DFT results

a-HfO2 on a-In3GaZn2O8, Sn on In's site with added H (charge +2; 4.4 Å into the amorphous In3GaZn2O8 from the interface; nearest its centre are H at 1.4 Å, Sn at 1.4 Å and O at 1.5 Å) in a stack by PBEsol on HSE06 geometries (remark: atoms' shifts narrowly missed their lab check; one small model of the interface) => initial-state In 3d binding-energy shift caused by the defect (one atom 2.7 Å from the defect's centre) 0.58 eV, initial-state O 1s binding-energy shift caused by the defect (one atom 3.1 Å from the defect's centre) 0.63 eV, initial-state O 1s binding-energy shift caused by the defect (one atom 3.2 Å from the defect's centre) 0.46 eV, initial-state Zn 2p binding-energy shift caused by the defect (one atom 3.4 Å from the defect's centre) 0.49 eV, initial-state O 1s binding-energy shift caused by the defect (one atom 3.4 Å from the defect's centre) 0.61 eV, initial-state Ga 2p binding-energy shift caused by the defect (one atom 3.8 Å from the defect's centre) 0.62 eV
amorphous Al2O3 on amorphous In3GaZn2O8, O vacancy with added 2 H (charge +2; 6.0 Å into the amorphous In3GaZn2O8 from the interface; nearest its centre are In at 1.7 Å, O at 1.7 Å and In at 1.9 Å) in a stack by PBEsol on HSE06 geometries (remark: atoms' shifts narrowly missed their lab check; one small model of the interface; includes a wider rearrangement of the stack; the passivant doesn't stay bonded at the defect) => initial-state In 3d binding-energy shift caused by the defect (mean over 2 atoms 4.3 Å from the defect's centre) 0.46 eV, initial-state In 3d binding-energy shift caused by the defect (one atom 4.6 Å from the defect's centre) 0.78 eV, initial-state Zn 2p binding-energy shift caused by the defect (one atom 4.6 Å from the defect's centre) 1.16 eV, initial-state O 1s binding-energy shift caused by the defect (one atom 4.9 Å from the defect's centre) 0.21 eV, initial-state Zn 2p binding-energy shift caused by the defect (one atom 5.3 Å from the defect's centre) 0.50 eV, initial-state O 1s binding-energy shift caused by the defect (one atom 5.4 Å from the defect's centre) 0.53 eV